Simulation summary

Q: What does RPBE//rev-vdW-DF2 give for the Si3H8* + Br* → SiH3SiH2SiH2* + HBr* step on Si-terminated NbSi2(10-12) bearing a Br precoverage of 6.5 atoms per nm² (slab cell with a surface area of 1.53 nm²) (remark: the surface itself rearranges; an adsorbed state may be short-lived; the layer rearranges into a higher form than its reference, and a lower one may exist; only an estimate, as no saddle converged)?
A: The transition-state energy relative to the separately adsorbed reactants is 2.70 eV and the transition-state energy relative to the separately adsorbed products is 1.98 eV.

Q: What does HSE06 give for the W interstitial (W_{i}) in Al7BN8 (Cm) (chemically ordered alloy) (remark: a lower state may be missing; this method missed its lab check on levels)?
A: The PL FWHM (300 K, electron capture, initial charge +1) is 0.67 eV.

Q: What does HISS + transition-state theory with r2SCAN prefactors give for interstitial hydrogen in amorphous indium zinc oxide (In:Zn = 1:3) (independent structural model 2 with 153 atoms) (remark: a learned potential made the glass; the activation energy is too high, to judge by measurements)?
A: The common logarithm of the pre-exponential diffusion constant D₀ in cm² s⁻¹, charge state +1, 100 to 400 °C is -0.6.

Q: What does r2SCAN ΔSCF on r2SCAN+rVV10 geometries give for an O atom (in C4H12NO3Si; bonded to O and C; accepting an H bond from O) of the adsorbed product of the step O-SiH2(NEt2)* + O3 → O-SiH2(NEtCHMe-OOOH)* (earlier: SiH2(NEt2)2 binds at O-H and loses NEt2 as HNEt2) on low-cristobalite SiO2 (101) facet terminated by single silanols at 4.9/nm² (adsorbed at a surface density of 0.61 × 10¹⁴ per cm²) (remark: its lab check passed, but had no case like this; the product may have lower forms; less sure, as electrons probably drifted into a level that the hole pulls down)?
A: The O 1s core-level binding energy (CLBE, from the surface's pre-adsorption vacuum level, aligned to one measured peak) is 539.04 eV, the binding energy offset of the oxygen 1s photoemission peak from the substrate's own peak is 1.06 eV and the relaxation contribution to the O 1s chemical shift with respect to the substrate peak is -0.79 eV.

Q: What does r2SCAN with HSE06 band edges give for Bi on Se's site in MgZn7Se8 (F-43m) (an ordered alloy, on the 16e site with 4 Zn neighbours at a mean 2.47 Å) (remark: this method missed its lab check on levels)?
A: The ZPL energy for hole capture by the -1 charge state is 1.36 eV, the relaxation energy for hole capture in charge state -1 is 0.34 eV, the mean phonon energy ħω for hole capture at q = -1 is 22 meV, the lower bound on the Huang–Rhys factor S for hole capture in charge state -1 is 15.6, the classical barrier ΔE_b for non-radiative hole capture in the -1 charge state is 0.77 eV and the emission linewidth at 300 K for hole capture by the -1 charge state is 0.32 eV.

Task: estimate the HISS result for Al at the Sc position (AlSc) in C-type Sc2O3 (Sc site with 6 O ligands, mean bond length 2.12 Å, net spin moment 0 μB when the charge is 0 and 1 μB when it is -1) (remark: such values missed their lab check).
Answer: energy released on relaxing charge state 0 from the equilibrium geometry of charge state -1 to its own 1.41 eV, Huang–Rhys factor S for relaxation in charge state 0 from the geometry of charge state -1 28, effective phonon energy ħΩ in charge state 0, along the 0/-1 configuration coordinate 46 meV, effective phonon energy ħΩ in charge state -1, along the 0/-1 configuration coordinate 43 meV and emission linewidth at 0 K for hole capture by the -1 charge state 0.66 eV

Q: What does r2SCAN+rVV10 give for the reaction O-H* + Sn(iPr)(NMe2)3 → O-Sn(iPr)(NMe2)2* + HNMe2 (first ligand exchange) on amorphous InGaZnO4 surface with 6.9 OH groups per square nanometer (A_cell = 1.16 nm²) (remark: not checked against measurements; one patch of a glass that a learned potential made)?
A: The ΔE_ads of the pre-reaction complex (negative when bound) is -1.71 eV, the E(separated products) − E(separated reactants) is -1.79 eV, the reaction energy from separated reactants to separated products at the most favorable site found is -2.27 eV, the ΔE_rxn from separated reactants to products still adsorbed on the surface is -2.36 eV and the energy required to desorb the gaseous product is 0.57 eV.

Q: What does r2SCAN give for a Zn atom (bonded to 5 O; 3.62 Å from the defect) at interstitial H (charge -1; as a hydroxyl; nearest metals Ga at 2.4 Å, Ga at 2.5 Å, In at 2.6 Å, In at 2.7 Å and Zn at 3.2 Å) in a-InGaZnO (In:Ga:Zn = 3:1:2) (remark: not checked against measurements; a learned potential made the glass; it may ionize in a larger cell; metals trap two of the electrons, and in HSE06 such forms are almost never as stable as charge +1; without the cell's charged background, about 0.2 eV higher per unit of positive charge; with the core hole its sign may differ)?
A: The initial-state Zn 1s core-level binding energy shift relative to the Zn average in the defect-free film is -0.01 eV and the initial-state zinc 1s core-electron binding energy minus that of the same atom without the defect is -0.12 eV.

Task: estimate the rev-vdW-DF2 result for HCl adsorbed on Si-terminated CoSi2(111) precovered with 9.9 Cl per nm² (1.12 nm² cell) (remark: this method missed its lab check on clean surfaces; the surface itself rearranges; the layer rearranges into a lower form than its reference; the layer has a lower arrangement that the search missed; may include a further rebuilding of the surface).
Answer: E_ads (negative if bound) -0.24 eV and adsorption energy penalty vs. the clean surface (positive = weaker binding) -0.01 eV

Q: What does LDA on rescaled PBEsol geometries give for the step along [010] on the (100) surface of Pt (Fm-3m) (unreconstructed, one layer high, from the vicinal (301) surface with terraces 5.9 Å wide) (remark: the same calculation in r2SCAN+rVV10 missed its lab check)?
A: The formation energy per step-edge period is 314 meV and the E_step per unit length is 80.4 meV/Å.

Q: What does harmonic transition-state theory on RPBE//rev-vdW-DF2 give for the reaction Rh(CH2CHCHCH2)(Cp)* → Rh(CH2CHCHCH)(Cp)* + H* on Rh(100) (remark: it probably has a faster way to split)?
A: The log10 of the reactive sticking coefficient at 300 °C is 0.0.

Task: estimate the r2SCAN+rVV10 result for interstitial Pd in rock-salt PbSe (Fm-3m).
Answer: Bader charge of the Pd atom in charge state 0 -0.14 e